DFT results

NbRhSb [F-43m], (110)-oriented surface, film 6.5 angstroms in thickness | r²SCAN | computed energy gap 0.00 eV
InGa4AlAs3N3 [P1] | r²SCAN | mass density 5.649 g cm⁻³ | mean NN distance 2.100 Å | cell parameter a 5.850 Å | lattice constant b 6.270 Å | c-axis length 6.281 Å | average distance between N and its 4 nearest neighbours 2.027 Å
RbNbCl6 [R-3] | r²SCAN (remark: doubtful) | harmonic mean of the directional hole effective masses 2.825 m_0
copper thiophosphate [Pmn21] | DD-r2SCANH | computed largest gap near E_F 2.216 eV | computed energy gap between occupied and unoccupied states 2.216 eV